First-principles data

formula & space group & functional & atomic volume [Å^3/atom] \\
\hline
Co$_2$Ti$_2$Ba$_2$As$_4$O & I4/mmm & PBE & 20.1 \\
ordered Ge$_{0.5}$Sn$_{0.5}$O$_2$ & Cmmm & rigid-ion Morse (force field) & 10.6 \\